compound & space group & case & theory & remark & result \\
\hline
reaction Ti(C6H6)2* → Ti(cyclo[CCHCHCHCHCH])(C6H6)* + H* on Si-terminated C54-TiSi2(111) precovered with 3.9 N(CH3)2 per nm² & - & cell cross-section 1.82 nm^2 & rev-vdW-DF2 & this method missed its lab check on clean surfaces' barriers; the surface itself rearranges; the layer rearranges into a higher form than its reference, and a lower one may exist; the search may have missed a lower arrangement of the layer; it binds differently on the clean surface & change in transition-state energy from the clean surface, with both energies relative to the gas 1.77 eV \\
rutile TiO2 & P42/mnm & vanadium (V, which isn't a vacancy) on Ti's site, net spin 1 μB at charge 0 and 2 μB at charge -1 & r2SCAN + one-dimensional multiphonon theory with HSE06 coupling & depends on the cell's size; the host also self-traps holes; other routes probably dominate; depends on where the coupling is taken; such values missed their lab check badly, and real capture can be far faster & hole trapping cross-section at 300 K, direct multiphonon mechanism, trap charge -1 before capture 2.9e-19 cm² \\
theta-Al2O3 & - & complex of a silicon-for-aluminum substitution and a hafnium-for-aluminum substitution, charge -1, spin 1/2, on the Al site with 4 O at a mean 1.77 Å and the Al site with 6 O at a mean 1.93 Å, about Cs symmetry, nucleus: Si with 4 O at 1.68 to 2.11 Å, part of the defect, 2.63 Å from the atom with the most spin & DFT-HSE06 & the isotropic part lacks core polarization & Fermi-contact hyperfine coupling a for silicon-29 -16.0 MHz; anisotropic part b of the silicon-29 hyperfine interaction (where A∥ = a + 2b) -1.04 MHz \\
diamond cubic Si & - & complex of tellurium at a substitutional site and carbon at a substitutional site, charge +1, spin 1/2, about C3v symmetry, nucleus: Si with 4 Si at 2.35 to 2.36 Å, 3.35 Å from the atom with the most spin, mean of 3 alike & DFT-HSE06 & sensitive to the k-mesh; the isotropic part lacks core polarization & Fermi-contact hyperfine coupling a for silicon-29 -28.3 MHz; anisotropic part b of the silicon-29 hyperfine interaction (where A∥ = a + 2b) -3.99 MHz \\
the aqueous cleavage of the Si-O bond of Si(OSiH3)2(OH)-OSiH3 (a cluster model of SiO2) by H3PO4 with H3O⁺ & - & 3 further explicit waters, etchant at 1 mol/L, its parts already together, associative path & ωB97M-V/SMD//B3LYP-D4 & this method missed its lab check & Δ‡G at 25 °C (greatest increase from the reactants or any preceding local minimum) 78.7 kJ mol⁻¹; log10(k_Eyring/s⁻¹) per bond at 25 °C with 1 mol/L pre-associated etchant -1.0 \\
HI* → H* + I* on CH2CHCH2-precovered Ir(111) (2.9 CH2CHCH2/nm²) & - & cell cross-section 1.03 nm^2 & rev-vdW-DF2 & not checked against measurements; an adsorbed state may be short-lived & reaction energy with each species adsorbed separately -1.64 eV \\
zinc-blende InP & - & complex of a cadmium-for-indium substitution and a cadmium-for-indium substitution, charge -1, spin 1/2, about C2v symmetry, nucleus: P with 3 In at 2.54 to 2.55 Å and 1 Cd at 2.58 Å, 4.14 Å from the atom with the most spin, mean of 2 alike & r2SCAN on HSE06 geometries & probably depends on the cell's size & atomic spin population (Voronoi partitioning) 0.091 electrons \\
cubic MgO & Fm-3m & complex of a gallium-for-magnesium substitution and a gallium-for-magnesium substitution, charge +1, spin 1/2, about C2v symmetry, nucleus: O with 2 Ga at 2.03 to 2.27 Å and 4 Mg at 2.05 to 2.21 Å, 2.27 Å from the atom with the most spin, mean of 2 alike & DFT-HSE06 & this charge is never the stable one & p-orbital spin population in the atom's PAW sphere 0.049 electrons \\
amorphous In-Ga oxide (In:Ga = 1:5) & - & O atom (bonded to 3 Ga at 1.86 to 1.91 Å), defect-free, quenched sample 3 & DFT-r2SCAN & such values missed their lab check; a learned potential made the glass & ¹⁷O quadrupole coupling constant (C_Q) 6.80 MHz; asymmetry parameter of the nuclear quadrupole interaction 0.12 \\
polar o-HfO2 with 6.25% of the cations replaced by Ca and 3.12% of the O sites left vacant as compensation & - & (001)-oriented film at +2% epitaxial strain, biaxial, one Hf30Ca2O62 special quasirandom structure, uniform switching through the Pbcm phase, oxygen ions passing through the cation planes & r2SCAN+rVV10 & not checked against measurements & energy barrier to polarisation reversal, ΔEb 156.4 meV per formula unit; energy of the switched state relative to the initial state, with the dopant sites unchanged 0.0 meV per formula unit; half the switched polarization along c 66.9 μC/cm2 \\
A-La2O3 & - & complex of a zirconium-for-lanthanum substitution and an yttrium-for-lanthanum substitution, charge 0, spin 1/2, about Cs symmetry, nucleus: O with 1 Zr at 2.06 Å and 3 La at 2.45 to 2.94 Å, 2.06 Å from the atom with the most spin & DFT-HSE06 & this charge is never the stable one & ¹⁷O hyperfine coupling (Axx + Ayy + Azz)/3 -12.3 MHz; ¹⁷O dipolar hyperfine coupling T (A∥ = a_iso + 2T) -1.29 MHz; quadrupolar coupling constant χ of oxygen-17 0.84 MHz; nuclear quadrupole coupling asymmetry η 0.40; atomic spin population (Voronoi partitioning) 0.013 electrons; s-projected spin magnetization within the atom's PAW sphere 0.001 electrons \\
bilayer of BiTeBr (Br-Bi-Te from the bottom) on BiTeBr (Te-Bi-Br from the bottom) in AbC AbC stacking & - & stacking notation starts at the bottom, capitals mark anions & r2SCAN+rVV10 & not checked against measurements & highest valence-band energy minus the top-side vacuum energy, at 0.20 of the way from the Γ point to the K point -5.948 eV; layer 1 contribution to the VBM (layers counted from the bottom) 50 %; layer 2 contribution to the VBM (layers counted from the bottom) 50 %; Γ-point CB edge position vs. top vacuum level -4.093 eV; fraction of the CBM state localized on layer 1 from the bottom 50 %; fraction of the CBM state localized on layer 2 from the bottom 50 % \\